* Al3Sc (Pm-3m, cubic), P interstitial: RPBE + defect scattering theory (remark: not checked against measurements; a host atom left its site as it relaxed) residual resistivity in the dilute limit 17.1 μΩ cm per at.%
* Cl/W(110) with 10.6 Cl atoms nm⁻² adsorbed on the originally clean surface, reaction Cl(g) → Cl(surface), surface area of 0.85 nm² per cell: RPBE//r2SCAN+rVV10 (remark: r2SCAN+rVV10 missed its lab check) mean reaction energy (from zero up to this coverage) -3.15 eV
* the gas-phase reaction Mo(SiH3)F5 → MoF5 + SiH3: CCSD(T)//PBE0-D3(BJ) (remark: not checked against measurements) bond dissociation enthalpy at 298 K 102.7 kJ/mol
* zinc-blende SiC, O substitutional on C, in the q = +2 charge state: PBEsol (partly with r2SCAN force constants) + T-matrix (remark: not checked against measurements; the defect's scattering is probably a little low; a weak resonance can come from the cell's size) resonant phonon-scattering frequency 6.3 THz
* c-[CCCH2CH2CCHCH2CH]* + O* → c-[CCCH2CH2CCCH2CH]* + OH* on Ru(0001): harmonic transition-state theory on optB88-vdW//rev-vdW-DF2 (remark: the same calculation in rev-vdW-DF2 missed its lab check on barriers) log10 of the forward rate constant in s⁻¹ (200 °C, per site at unit coverages) -0.4, log10 of the forward rate constant in s⁻¹ (300 °C, per site at unit coverages) 2.1, log10 of the forward rate constant in s⁻¹ (400 °C, per site at unit coverages) 3.8, log10 of the backward rate constant in s⁻¹ (300 °C, per site at unit coverages) 4.8
* β-Si3N4(0001) with 6.0 NH2 and 6.0 NH per nm², surface N atom (bonded to 2 H and Si, and to Hf of the adsorbate; donating an H bond to N; 0.1 Å above the adsorbate-free surface's top heavy atom; one of 3 alike) beside the adsorbed product of the step N-HfCl3* + N2H4 → N-HfCl2(NHNH2)* + HCl (earlier: HfCl4 binds at N-H and loses Cl as HCl), coverage 0.67 per nm²: HSE06 ΔSCF on r2SCAN+rVV10 geometries (remark: its lab check passed, but had no case like this; the product may have lower forms) core-level N 1s binding energy (from the vacuum level of the adsorbate-free surface, calibrated to one measured line) 402.44 eV, core-level N 1s binding-energy shift (relative to the substrate's own line) 2.01 eV
* SiI adsorbed on RhSi(011) (MnP type, b < a < c setting) with Si termination: rev-vdW-DF2 (remark: this method missed its lab check; some starts fell apart, so it may be short-lived) formation energy (against SiH4(g), HI(g) and H2(g)) -1.67 eV
* bare monoclinic HfO2(-111), ordered monolayer of the thiol C18H38S (R-SH → RS* + H*, R = octadecyl, H* on a surface anion), 4.58 molecules per nm², 2 per cell: rev-vdW-DF2 (remark: not checked against measurements; protons moved, so the layer isn't quite the equation's product) reaction energy per molecule (from the uncoated surface and the gas, negative if favourable) -2.58 eV, reaction energy per area (from the uncoated surface and the gas, negative if favourable) -11.8 eV/nm²
* amorphous In-Zn oxide (In:Zn = 1:3), In atom (bonded to 4 O and 1 H; to 5 O without the defect; 1.86 Å from the defect) at an O vacancy holding one H (charge +1; as H on metal; the missing O was bonded to 1 In and 3 Zn; nearest metals Zn at 1.9 Å, In at 2.1 Å, Zn at 2.3 Å, Zn at 2.8 Å and Zn at 3.2 Å): r²SCAN (remark: such values missed their lab check, which had only other elements; a learned potential made the glass) quadrupole coupling C_Q of ¹¹⁵In -274 MHz, field-gradient asymmetry η 0.24
* amorphous Al2O3 surface bearing 7.2 OH groups per nm², MoCl5 adsorbed on a full inhibitor layer of aniline (bound by aniline + OH* → C6H6N* + H2O; 4.5 per nm²), A = 1.11 nm² per cell: r2SCAN+rVV10 (remark: one patch of a glass that a learned potential made; the slab has a lower form) shortest distance from the molecule's Cl to an inhibitor's H 2.79 Å, height of the precursor's Mo above the undisturbed layer's top heavy atom 3.0 Å, net Bader charge of the adsorbed molecule -0.37 e
* Hf_Ir defect 0.3 Å beneath the Al/Ir-terminated (110) surface of IrAl: BEEF-vdW on rescaled rev-vdW-DF2 geometries (remark: the same calculation in rev-vdW-DF2 missed its lab check on pure metals) substitution energy (Hf taken from solid Hf, Ir returned to solid Ir) 0.45 eV, segregation energy (from the like site 4.4 Å deep, negative if this site is favored) -1.60 eV
* pristine surface of amorphous InGaZnO4, C atom (in CH3; bonded to 3 H, and to Ga of the surface) of reacted GaMe3 (split into C2H6Ga (on O) and CH3 (on Ga)), θ = 0.86 nm⁻²: PBEsol ΔSCF on r2SCAN+rVV10 geometries (remark: not checked against measurements; one small patch, and a learned potential made the glass; other products may be lower) core-level C 1s binding-energy shift (relative to C bonded to 3 H and Ga in gaseous GaMe3) -0.59 eV